First-principles data

Al3As2Sb [I-4m2, tetragonal], S(Sb) center, substitution level 1/5 by PET-OMat-S (machine-learned potential) -> substitution energy E_sub -1.1 eV